Computed values

Crystal & Space group & System & Method & γ$_{surf}$ [J/m2] \\
\hline
(001) LiLaPd$_6$B surface & P4/nmm & - & r2SCAN & 1.47 \\
MnGaGe & P4/nmm & (111) surface & r2SCAN & 0.93 \\
(010) Ca$_3$Si$_2$Se$_6$ surface & C2/m & - & r2SCAN & 0.34 \\
(012) Zn$_5$Ga$_{16}$Sn$_3$SbAs$_{23}$ surface & P1 & - & r2SCAN & 0.79 \\